Formula, Symmetry, Theory, Remark, Result
Ba2ScVO6, "Fm-3m, cubic", PBEsol, doubtful: two programs disagree under PBEsol, harmonic average of the effective mass of holes over crystal directions 1.415 m₀
Ca3In2O6, "I4/mmm, tetragonal", r²SCAN+D3(BJ), -, harmonic average of the effective mass of holes over crystal directions 0.899 m₀
InSiCN, "P3m1, trigonal", PBEsol, -, harmonic average of the effective mass of holes over crystal directions 0.530 m₀; arithmetic mean of the Voigt and Reuss shear moduli 98.74 GPa; Young's modulus (Voigt–Reuss–Hill average) 248.8 GPa; C11 311.1 GPa; C12 96.87 GPa
CsLiCdO2, P3m1, MVS, -, harmonic average of the effective mass of holes over crystal directions 1.379 m₀
Ge2AlTaO6, Pmm2, PBEsol, doubtful, harmonic average of the effective mass of holes over crystal directions 0.691 m₀
Ca2ZnO3, "Cc, monoclinic", r²SCAN+D4, doubtful, harmonic average of the effective mass of holes over crystal directions 3.510 m₀
AgZnVO4, I-4, WC, doubtful, harmonic average of the effective mass of holes over crystal directions 5.475 m₀
Al3In3P4As2, "P3m1, trigonal", PBEsol, -, harmonic average of the effective mass of holes over crystal directions 0.222 m₀; arithmetic mean of the Voigt and Reuss shear moduli 35.74 GPa; Young's modulus (Voigt–Reuss–Hill average) 91.84 GPa; C11 125.3 GPa; C12 47.00 GPa
Cs2PdH6, "Fm-3m, cubic", MS1, -, harmonic average of the effective mass of holes over crystal directions 2.317 m₀
Sc4GaN5, "Immm, orthorhombic", PBEsol, -, harmonic average of the effective mass of holes over crystal directions 0.400 m₀; arithmetic mean of the Voigt and Reuss shear moduli 142.7 GPa; Young's modulus (Voigt–Reuss–Hill average) 349.9 GPa; Poisson's ratio νH in the Hill approximation 0.226; polycrystalline longitudinal sound velocity 9.091 km s⁻¹
Li2BiSbTe4, "P2/m, monoclinic", r²SCAN+D3(BJ), -, harmonic average of the effective mass of holes over crystal directions 0.715 m₀
CaInAlCl6, "P312, trigonal", HSE06, doubtful, harmonic average of the effective mass of holes over crystal directions 0.771 m₀
strontium hexafluoroplumbate(IV), "P312, trigonal", MS0, doubtful, harmonic average of the effective mass of holes over crystal directions 6.873 m₀
MgZn4Te2Se3, "P1, triclinic", HLE16, -, harmonic average of the effective mass of holes over crystal directions 0.520 m₀
CsLuSeTe, "R3m, rhombohedral", r2SCAN, -, harmonic average of the effective mass of holes over crystal directions 0.383 m₀
KGaO2, P63/mmc, PBEsol, doubtful, harmonic average of the effective mass of holes over crystal directions 1.525 m₀
Mg3PbSe4, I-42m, rMS-RPBEl, -, harmonic average of the effective mass of holes over crystal directions 0.984 m₀
HfSn3S6Se2, C2/m, AM05, doubtful, harmonic average of the effective mass of holes over crystal directions 0.768 m₀
ScInAlN3, "P3m1, trigonal", HSE06, doubtful, harmonic average of the effective mass of holes over crystal directions 0.664 m₀
Ba2HfOS3, "Immm, orthorhombic", PBEsol, -, harmonic average of the effective mass of holes over crystal directions 0.597 m₀; arithmetic mean of the Voigt and Reuss shear moduli 38.58 GPa; Young's modulus (Voigt–Reuss–Hill average) 99.15 GPa; Poisson's ratio νH in the Hill approximation 0.285; polycrystalline longitudinal sound velocity 4.730 km s⁻¹
MgBeZnSe3, "P3m1, trigonal", r2SCAN, -, harmonic average of the effective mass of holes over crystal directions 0.386 m₀
Ca2PI, "R3m, rhombohedral", TASK, -, harmonic average of the effective mass of holes over crystal directions 1.142 m₀
MgIn2GeN4, "I-42m, tetragonal", TASK, -, harmonic average of the effective mass of holes over crystal directions 0.420 m₀
Fr2NaTlF6, "Fm-3m, cubic", mTASK, doubtful, harmonic average of the effective mass of holes over crystal directions 9.333 m₀
Ba2Mg2Bi2O, "P63/mmc, hexagonal", PBEsol, -, harmonic average of the effective mass of holes over crystal directions 0.131 m₀; arithmetic mean of the Voigt and Reuss shear moduli 24.15 GPa; Young's modulus (Voigt–Reuss–Hill average) 60.26 GPa; C11 71.15 GPa; C12 33.14 GPa
SrCaAuSb, "F-43m, cubic", LDA (VWN), -, harmonic average of the effective mass of holes over crystal directions 0.122 m₀
Co4P4Se3S, "R3, rhombohedral", r2SCAN, -, harmonic average of the effective mass of holes over crystal directions 0.440 m₀; frequency of the highest optical mode at Γ in the computed cell 437.6 cm⁻¹; mixing enthalpy with respect to P213 CoPS and P213 CoPSe 10.70 meV per atom
In3Ga2AlP6, "P3m1, trigonal", PBEsol, -, harmonic average of the effective mass of holes over crystal directions 0.251 m₀; arithmetic mean of the Voigt and Reuss shear moduli 38.15 GPa; Young's modulus (Voigt–Reuss–Hill average) 97.68 GPa; C11 127.2 GPa; C12 50.14 GPa
GdOH, "P4/nmm, tetragonal", PBEsol, doubtful, harmonic average of the effective mass of holes over crystal directions 1.162 m₀
MgCd5S4Se2, "Cm, monoclinic", r2SCAN, -, harmonic average of the effective mass of holes over crystal directions 0.445 m₀; frequency of the highest optical mode at Γ in the computed cell 324.1 cm⁻¹
SnHf2SiO8, Immm, r2SCAN, -, harmonic average of the effective mass of holes over crystal directions 1.598 m₀; arithmetic mean of the Voigt and Reuss shear moduli 110.9 GPa; Young's modulus (Voigt–Reuss–Hill average) 287.5 GPa; Poisson's ratio νH in the Hill approximation 0.297; polycrystalline longitudinal sound velocity 6.988 km s⁻¹
Al3P2As, "P3m1, trigonal", rSCAN, -, harmonic average of the effective mass of holes over crystal directions 0.332 m₀